Within HSE06, N substituting for Si at the NiSi(001)/Si(001) interface (impurity sheet density 1.12×10¹⁴ cm⁻²) (remark: another sort of site lies lower; a nearly equal site gives another shift; a coarse k-mesh; this method puts another site lower; an idealized interface; the same calculation in r2SCAN failed its lab check) is found to have a ΔSBH for electrons (doped − undoped) of -0.10 eV.
Within r²SCAN, Cu as an interstitial at the interface of C49-TiSi2(021) on Si(110) (0.6×10¹⁴ per cm²) (remark: another sort of site lies lower; an idealized interface; this method failed its lab check) is found to have a ΔSBH for electrons (doped − undoped) of -0.05 eV.
Within HSE06, Ga substituting for Si at the NiSi₂(001)/Si(001) interface (impurity sheet density 1.69×10¹⁴ cm⁻²) (remark: an idealized interface; the same calculation in r2SCAN failed its lab check) is found to have a ΔSBH for electrons (doped − undoped) of 0.05 eV.
Within r²SCAN, substitutional P on the Si site at the type-A NiSi₂/Si(111) interface (impurity sheet density 0.49×10¹⁴ cm⁻²) (remark: the Fermi level reaches a band edge; an idealized interface; this method failed its lab check) is found to have a ΔSBH for electrons (doped − undoped) of -0.15 eV.